Calculated properties

When the (11-20) surface of MgCdZnTe3 [P3m1] (9.1 Å film) is calculated with WC (remark: doubtful: it includes the strain energy of another functional's geometry), the surface energy per unit area is 0.31 J/m^2.

When P_Te (next to 3 Cd and 1 Mg) in Cd5MgSe3Te3 [P3m1] (1 in 9) is calculated with PBEsol, the substitutional energy is 1.41 eV.